compound; symmetry; system; method; result
ordered Ga0.75Al0.25Te0.25Se0.75; #156; carriers: holes; PBEsol, with HSE06's band energies; "hole mobility from full matrix elements, along the best axis 220 cm²/(V s); hole mobility in the basal plane 220 cm²/(V s); hole mobility along c, where the crystal is tetragonal, trigonal or hexagonal 0.0 cm²/(V s); weighted hole mobility, the mobility times the density-of-states mass to the power 3/2 68 cm²/(V s); momentum relaxation time of holes 25 fs; size of the Seebeck coefficient with 10¹⁸ holes per cm³, by that model 350 μV/K"
HfOS (hafnium oxysulfide); #198; carriers: holes; PBEsol, with HSE06's band energies; "hole mobility from full matrix elements, along the best axis 42 cm²/(V s); weighted hole mobility, the mobility times the density-of-states mass to the power 3/2 75 cm²/(V s); momentum relaxation time of holes 26 fs; size of the Seebeck coefficient with 10¹⁸ holes per cm³, by that model 490 μV/K; acoustic phonons' share of the holes' resistance, to the nearest 5% 10 %; holes' density-of-states mass on HSE06's bands 1.48 mₑ"
cubic boron phosphide; -; carriers: both; PBEsol, with HSE06's band energies; "hole mobility from full matrix elements, along the best axis 1100 cm²/(V s); weighted hole mobility, the mobility times the density-of-states mass to the power 3/2 940 cm²/(V s); momentum relaxation time of holes 270 fs; size of the Seebeck coefficient with 10¹⁸ holes per cm³, by that model 440 μV/K; acoustic phonons' share of the holes' resistance, to the nearest 5% 55 %; holes' density-of-states mass on HSE06's bands 0.92 mₑ"
HfSnO3; R-3; carriers: holes; PBEsol, with HSE06's band energies; "hole mobility from full matrix elements, along the best axis 95 cm²/(V s); hole mobility in the basal plane, where the crystal is tetragonal, trigonal or hexagonal 95 cm²/(V s); hole mobility along c, where the crystal is tetragonal, trigonal or hexagonal 82 cm²/(V s); weighted hole mobility, the mobility times the density-of-states mass to the power 3/2 37 cm²/(V s); momentum relaxation time of holes 29 fs; size of the Seebeck coefficient with 10¹⁸ holes per cm³, by that model 360 μV/K"